Simulation summary

With r2SCAN, we obtain for Co4N (space group Pm-3m) an absorption of a small sphere in water (400 to 700 nm) of 17 μm²/μm³ and an absorption of a small sphere in water (700 to 1350 nm) of 5.4 μm²/μm³.

With r2SCAN, we obtain for Mg4Ni (space group Ibam) a permittivity at 633 nm (ε1) of -16 and a permittivity at 633 nm (ε2) of 18.

Calculations on CaY3Ir8 (space group R3m, #160) with r2SCAN yield a bulk modulus of 205 GPa.

Calculations on C16H10N4 (space group P-1) with r²SCAN+rVV10 yield a mean electron mass of 1.60 electron masses.

With r2SCAN, we obtain for Nb6MoSn (space group Pm-3) an interband ε2 (0.5 eV) of 100, an interband ε2 (0.75 eV) of 86, an interband ε2 (1 eV) of 79, an interband ε2 (1.25 eV) of 61, an interband ε2 (1.5 eV) of 45 and an interband ε2 (2 eV) of 29.

Calculations on Eu3(BO3)2 (space group C2/c) with r2SCAN yield a field gradient Vzz (B) of 2.66 ×10²¹ V/m², a field gradient's asymmetry (B) of 0.03, a quadrupole coupling size (B) of 2.61 MHz and a highest NQR line (B) of 1.30 MHz.

With r²SCAN+rVV10, we obtain for Ce4AsTe3 (space group I4/mmm) an energy of formation of -1.7 eV per atom.

With r2SCAN, we obtain for Sr2InGe (space group P21/m, #11) an energy of formation of -0.6 eV per atom.